Calculated properties

ordered ZnSe0.25S0.5Te0.25 [Cm], +3.6% [100] uniaxial strain, lateral dimensions fixed / DFT (r2SCAN) / strain energy 9.867 meV atom⁻¹ / axial stress under uniaxial loading (tensile positive) 3.798 GPa
Na2TlInBr4 [P2/m], +3% uniaxial strain along [100] / DFT (r2SCAN) / strain energy 1.407 meV atom⁻¹ / axial stress under uniaxial loading (tensile positive) 0.485 GPa
AlB5N6 [P3m1], +0.75% biaxial strain parallel to (0001) / PET-OMAD-S (machine-learned potential) / strain energy 1.925 meV atom⁻¹ / half-trace of the in-plane stress tensor (compression negative) 6.125 GPa
ordered In0.5Ga0.25Al0.25P [Pm], uniaxial strain ε = -2% along [010] / PET-OMAD-S (machine-learned potential) / strain energy 2.696 meV atom⁻¹ / axial stress under uniaxial loading (tensile positive) -1.894 GPa
ordered SrLuCuSe1.5S1.5 [Cm], +3% [010] uniaxial strain, lateral dimensions fixed / DFT-PBEsol / strain energy 7.843 meV atom⁻¹ / axial stress under uniaxial loading (tensile positive) 3.786 GPa
Ba3P2O2Se6 [P-3m1], -0.75% biaxial strain parallel to (0001) / PET-OMat-S (machine-learned potential) / strain energy 0.450 meV atom⁻¹ / half-trace of the in-plane stress tensor (compression negative) -0.339 GPa
ScIn2N3 [P-3m1], -1% biaxial strain parallel to (0001) / DFT (r2SCAN) / strain energy 3.731 meV atom⁻¹ / half-trace of the in-plane stress tensor (compression negative) -4.573 GPa
potassium aurate [Cmcm], +0.75% biaxial strain parallel to (001) / PET-OMAD-S (machine-learned potential) / strain energy 0.445 meV atom⁻¹ / half-trace of the in-plane stress tensor (compression negative) 0.474 GPa
zinc-blende indium(III) phosphide, shear strain of +1.2% between the [110] and [001] directions / DFT-PBEsol / strain energy 0.486 meV atom⁻¹ / tangential stress 0.521 GPa
AlSiP [R3m], +2.25% biaxial strain parallel to (11-20) / DFT (r2SCAN) / strain energy 12.60 meV atom⁻¹ / half-trace of the in-plane stress tensor (compression negative) 4.293 GPa
Ba2MnTeO6 [Fm-3m], ε_biax = +1.5% in the (001) plane, all other strains zero / DFT-PBEsol (remark: not the ground state; doubtful: two programs disagree under PBEsol) / strain energy 5.061 meV atom⁻¹
double perovskite MgLa2GeO6, uniaxial strain ε = +1% along [11-20] / DFT-PBEsol (remark: doubtful: the cells may differ in a second way, such as a distortion that only some of them made, so their differences needn't come from the stated change) / strain energy 0.242 meV atom⁻¹
In6PSb5 [C222], shear strain of +6.75% between the [100] and [010] directions / DFT-PBEsol / strain energy 13.24 meV atom⁻¹ / tangential stress 1.937 GPa
In2Ga2BAs5 [I-4m2], +3% uniaxial strain along [110] / DFT-PBEsol / strain energy 4.250 meV atom⁻¹ / axial stress under uniaxial loading (tensile positive) 2.087 GPa
CsNaSeF6 [P312], -2% biaxial strain parallel to (0001) / DFT (r2SCAN) / strain energy 1.980 meV atom⁻¹ / half-trace of the in-plane stress tensor (compression negative) -0.797 GPa
ZnRhF6 [R-3], +2.4% biaxial strain parallel to (0001) / SevenNet-0 (machine-learned potential) / strain energy 1.134 meV atom⁻¹ / half-trace of the in-plane stress tensor (compression negative) 0.617 GPa
HfNi5 [Cmmm], +1.5% biaxial strain in the (100) plane / PET-OMAD-S (machine-learned potential) / strain energy 4.009 meV atom⁻¹ / half-trace of the in-plane stress tensor (compression negative) 3.506 GPa
MgCu2SiSe4 [Pmn21], +2.25% shear strain between [010] and [100] / vdW-DF3-opt1 / strain energy 0.747 meV atom⁻¹ / tangential stress 0.480 GPa
Cu3AsS4 [P-43m], uniaxial strain ε = +2% along [110] / HISS / strain energy 2.087 meV atom⁻¹ / axial stress under uniaxial loading (tensile positive) 1.821 GPa
AlB4N5 [Imm2], +1% biaxial strain parallel to (001) / DFT (r2SCAN) / strain energy 2.660 meV atom⁻¹ / half-trace of the in-plane stress tensor (compression negative) 6.734 GPa
half-Heusler YPdSb, -2.4% biaxial strain parallel to (001) / DFT-PBEsol / strain energy 14.91 meV atom⁻¹ / half-trace of the in-plane stress tensor (compression negative) -4.371 GPa
copper aluminum sulfide [P6_3/mmc], uniaxial strain ε = -1.2% along [11-20] / r2SCAN+D3(BJ)-ATM / strain energy 0.952 meV atom⁻¹ / axial stress under uniaxial loading (tensile positive) -1.411 GPa
CaMg2CdO4 [Cmmm], -1.5% biaxial strain parallel to (001) / vdW-DF2 / strain energy 4.641 meV atom⁻¹ / half-trace of the in-plane stress tensor (compression negative) -3.957 GPa
V2MoO8 [Cmm2], uniaxial strain ε = -1% along [100] / MACE-MPA-0 (machine-learned potential) / strain energy 0.791 meV atom⁻¹ / axial stress under uniaxial loading (tensile positive) -1.769 GPa